DFT results

Q: What does harmonic transition-state theory on r²SCAN+rVV10//rev-vdW-DF2 give for the elementary step HF(ads) + O(ads) → OH(ads) + F(ads) on Mo(110) (remark: the same calculation in rev-vdW-DF2 missed its lab check on barriers)?
A: The log10 of the forward rate constant in site⁻¹ s⁻¹ at 200 °C and unit coverages is 12.6, the log10 of the forward rate constant in site⁻¹ s⁻¹ at 300 °C and unit coverages is 12.4, the log10 of the forward rate constant in site⁻¹ s⁻¹ at 400 °C and unit coverages is 12.3 and the log10 of the backward rate constant in site⁻¹ s⁻¹ at 300 °C and unit coverages is 7.9.

Task: estimate the harmonic transition-state theory on RPBE//rev-vdW-DF2 result for the reaction cyclo[CCCHCHCH]* → CHCHCHCC* on Si-terminated PtSi(011) (axes b < a < c).
Answer: decadic logarithm of the forward rate coefficient in s⁻¹ at 200 °C -14.4, decadic logarithm of the forward rate coefficient in s⁻¹ at 300 °C -9.6 and decadic logarithm of the forward rate coefficient in s⁻¹ at 400 °C -6.2

Task: estimate the harmonic transition-state theory on r²SCAN+rVV10//rev-vdW-DF2 result for the reaction Ti(N(CH3)2)2(Cp)* → Ti(N(CH3)2)2* + (Cp)* on Si-terminated C54-TiSi2(111) (remark: the same calculation in rev-vdW-DF2 missed its lab check on barriers; the barrier may be too low, as DFT didn't follow the whole path; DFT didn't follow the whole path).
Answer: decadic logarithm of the forward rate coefficient in s⁻¹ at 200 °C -0.3, decadic logarithm of the forward rate coefficient in s⁻¹ at 300 °C 2.2 and decadic logarithm of the forward rate coefficient in s⁻¹ at 400 °C 4.0

Q: What does harmonic transition-state theory on r²SCAN+rVV10//rev-vdW-DF2 give for the reaction Ni(Cp)* → Ni(cyclo[CCHCHCHCH])* + H* on Al/Ni-terminated NiAl(110) (remark: the same calculation in rev-vdW-DF2 missed its lab check on barriers)?
A: The decadic logarithm of the forward rate coefficient in s⁻¹ at 200 °C is -6.2, the decadic logarithm of the forward rate coefficient in s⁻¹ at 300 °C is -2.9, the decadic logarithm of the forward rate coefficient in s⁻¹ at 400 °C is -0.6 and the log10 of the backward rate constant in site⁻¹ s⁻¹ at 300 °C and unit coverages is 5.8.

Task: estimate the harmonic transition-state theory on optB88-vdW//rev-vdW-DF2 result for breakdown of Ru(CH2CHCH2)(CH2CHCH) already adsorbed on ruthenium (0001) into Ru(CH2CHCH2)* and CH2CHCH* (remark: the same calculation in rev-vdW-DF2 missed its lab check on barriers).
Answer: decadic logarithm of the forward rate coefficient in s⁻¹ at 200 °C 8.4, decadic logarithm of the forward rate coefficient in s⁻¹ at 300 °C 9.4, decadic logarithm of the forward rate coefficient in s⁻¹ at 400 °C 10.1 and log10 of the backward rate constant in site⁻¹ s⁻¹ at 300 °C and unit coverages 9.9

Task: estimate the harmonic transition-state theory on rev-vdW-DF2 result for the reaction Ir(MeCp)(chd)* + H* → Ir(chd)* + MeCpH* on Ir(111) (MeCpH: 1-methylcyclopentadiene, chd: 1,3-cyclohexadiene) (remark: this method missed its lab check on barriers; only an estimate, as no saddle converged).
Answer: log10 of the forward rate constant in site⁻¹ s⁻¹ at 200 °C and unit coverages 2.8, log10 of the forward rate constant in site⁻¹ s⁻¹ at 300 °C and unit coverages 4.5, log10 of the forward rate constant in site⁻¹ s⁻¹ at 400 °C and unit coverages 5.7 and log10 of the backward rate constant in site⁻¹ s⁻¹ at 300 °C and unit coverages -16.7

Task: estimate the harmonic transition-state theory on r²SCAN+rVV10//rev-vdW-DF2 result for CNH2(ads) → NH2(ads) + C(ads) on Al-terminated RuAl(100) (remark: the same calculation in rev-vdW-DF2 missed its lab check on barriers).
Answer: decadic logarithm of the forward rate coefficient in s⁻¹ at 200 °C 6.7, decadic logarithm of the forward rate coefficient in s⁻¹ at 300 °C 7.9, decadic logarithm of the forward rate coefficient in s⁻¹ at 400 °C 8.8 and log10 of the backward rate constant in site⁻¹ s⁻¹ at 300 °C and unit coverages 0.8

Task: estimate the harmonic transition-state theory on r²SCAN+rVV10//rev-vdW-DF2 result for the reaction MoO* → Mo* + O* on Mo/Si-terminated tetragonal MoSi2(110) (remark: the same calculation in rev-vdW-DF2 missed its lab check on barriers; only an estimate, as no saddle converged).
Answer: decadic logarithm of the forward rate coefficient in s⁻¹ at 200 °C 4.1, decadic logarithm of the forward rate coefficient in s⁻¹ at 300 °C 5.6, decadic logarithm of the forward rate coefficient in s⁻¹ at 400 °C 6.6 and log10 of the backward rate constant in site⁻¹ s⁻¹ at 300 °C and unit coverages 7.4

Task: estimate the harmonic transition-state theory on r²SCAN+rVV10//rev-vdW-DF2 result for MoO2(HCl)NCl_ads → MoO2NCl_ads + HCl_ads on Mo2N(001) (β phase, Mo/N surface termination) (remark: the same calculation in rev-vdW-DF2 missed its lab check on barriers; only an estimate, as no saddle converged).
Answer: decadic logarithm of the forward rate coefficient in s⁻¹ at 200 °C 10.0, decadic logarithm of the forward rate coefficient in s⁻¹ at 300 °C 10.3, decadic logarithm of the forward rate coefficient in s⁻¹ at 400 °C 10.6 and log10 of the backward rate constant in site⁻¹ s⁻¹ at 300 °C and unit coverages 8.3

Task: estimate the harmonic transition-state theory on r²SCAN+rVV10//rev-vdW-DF2 result for the reaction Rh(acac)3* → Rh(CH3C(O)CHC(CH2)O)(acac)2* + H* on Rh(111) precovered with 7.6 H per nm² (1.57 nm² cell, acac: acetylacetonate) (remark: the same calculation in rev-vdW-DF2 missed its lab check on clean surfaces' barriers; the slab's lower magnetic state isn't used; may be too fast, as any rise to the separated fragments isn't counted).
Answer: decadic logarithm of the forward rate coefficient in s⁻¹ at 200 °C 8.2, decadic logarithm of the forward rate coefficient in s⁻¹ at 300 °C 9.0 and decadic logarithm of the forward rate coefficient in s⁻¹ at 400 °C 9.6

Task: estimate the harmonic transition-state theory on RPBE//rev-vdW-DF2 result for the reaction Rh(PF3)* → Rh* + PF3* on Al/Rh-terminated RhAl(110).
Answer: decadic logarithm of the forward rate coefficient in s⁻¹ at 200 °C 0.8, decadic logarithm of the forward rate coefficient in s⁻¹ at 300 °C 2.9, decadic logarithm of the forward rate coefficient in s⁻¹ at 400 °C 4.3 and log10 of the backward rate constant in site⁻¹ s⁻¹ at 300 °C and unit coverages 3.6

Q: What does harmonic transition-state theory on r²SCAN+rVV10//rev-vdW-DF2 give for the reaction AlCl2F* → AlClF* + Cl* on Al-terminated Al3Ti(110) (remark: the same calculation in rev-vdW-DF2 missed its lab check on barriers)?
A: The decadic logarithm of the forward rate coefficient in s⁻¹ at 200 °C is 9.2, the decadic logarithm of the forward rate coefficient in s⁻¹ at 300 °C is 9.8, the decadic logarithm of the forward rate coefficient in s⁻¹ at 400 °C is 10.2, the log10 of the backward rate constant in site⁻¹ s⁻¹ at 300 °C and unit coverages is 12.1 and the log10 of the reactive sticking probability at 300 °C is 0.0.

Q: What does harmonic transition-state theory on r²SCAN+rVV10//rev-vdW-DF2 give for the reaction SiICH3* → CH3* + SiI* on Si-terminated TaSi2(10-12) (remark: the same calculation in rev-vdW-DF2 missed its lab check on barriers; the surface itself rearranges)?
A: The decadic logarithm of the forward rate coefficient in s⁻¹ at 200 °C is 3.0, the decadic logarithm of the forward rate coefficient in s⁻¹ at 300 °C is 4.6, the decadic logarithm of the forward rate coefficient in s⁻¹ at 400 °C is 5.7 and the log10 of the backward rate constant in site⁻¹ s⁻¹ at 300 °C and unit coverages is 0.2.

Task: estimate the harmonic transition-state theory on r²SCAN+rVV10//rev-vdW-DF2 result for the reaction CHCC* → CCC* + H* on Si-terminated ZrSi2(021) (axes c < a < b) (remark: the same calculation in rev-vdW-DF2 missed its lab check on barriers).
Answer: decadic logarithm of the forward rate coefficient in s⁻¹ at 200 °C -1.5, decadic logarithm of the forward rate coefficient in s⁻¹ at 300 °C 1.1, decadic logarithm of the forward rate coefficient in s⁻¹ at 400 °C 2.9 and log10 of the backward rate constant in site⁻¹ s⁻¹ at 300 °C and unit coverages 3.7

Q: What does harmonic transition-state theory on rev-vdW-DF2 give for the H2* + Cl* → HCl* + H* step on the Si-terminated (111) facet of CoSi2 (remark: this method missed its lab check on barriers)?
A: The log10 of the forward rate constant in site⁻¹ s⁻¹ at 200 °C and unit coverages is -1.5, the log10 of the forward rate constant in site⁻¹ s⁻¹ at 300 °C and unit coverages is 0.4, the log10 of the forward rate constant in site⁻¹ s⁻¹ at 400 °C and unit coverages is 1.7 and the log10 of the backward rate constant in site⁻¹ s⁻¹ at 300 °C and unit coverages is 6.2.

Q: What does harmonic transition-state theory on rev-vdW-DF2 give for the surface reaction Hf(NH3)_ads → Hf(NH2)_ads + H_ads on HfN(100), Hf/N termination (remark: this method missed its lab check on barriers; the program warned about an electronic state; the barrier may be too low, as DFT didn't follow the whole path)?
A: The decadic logarithm of the forward rate coefficient in s⁻¹ at 200 °C is 10.4, the decadic logarithm of the forward rate coefficient in s⁻¹ at 300 °C is 10.7, the decadic logarithm of the forward rate coefficient in s⁻¹ at 400 °C is 11.0 and the log10 of the backward rate constant in site⁻¹ s⁻¹ at 300 °C and unit coverages is -1.8.